Formula, System, Theory, Remark, Gibbs free energy of reaction at 25 °C with each gas at 1 bar [eV], Gibbs free energy of reaction at 400 °C with each gas at 1 bar [eV], Gibbs free energy of reaction at 900 °C with each gas at 1 bar [eV]
borophosphosilicate glass with three B and two P to 14 Si (modelled as Si28B6P4O75), "reaction P-O + H2S → P-SH + H-O of one molecule with one P-O bond, at one 1.58 Å bond picked for a low transition state, with the attacked P bonded to 4 O, and the leaving O to 1 P and 1 Si at an angle of 131° to the bond", r2SCAN+rVV10, this method missed its lab check on reaction energies; the glass is a bond-switching model, 0.64, 1.27, 2.06
amorphous As2Se3, "reaction As-Se + H2 → As-H + H-Se of one molecule with one As-Se bond, at one 2.45 Å bond picked as typical, with the attacked As bonded to 3 Se, and the leaving Se to 2 As at an angle of 85° to the bond", r2SCAN+rVV10, this method missed its lab check on reaction energies; a learned potential made the glass, 0.88, 1.34, 1.94
WO3 in non-crystalline form, "reaction W-O + HBr → W-Br + H-O of one molecule with one W-O bond, one bond chosen as representative, 1.91 Å long, coordination 5 O at the attacked W and 2 W at the leaving O, angle at that O 108°", r2SCAN+rVV10, "this method missed its lab check on reaction energies; a learned potential made the glass; its cells are open ones, with large voids; the search is unsure in glasses with a metal; the attacked bond doesn't fully break", 0.16, 0.72, 1.44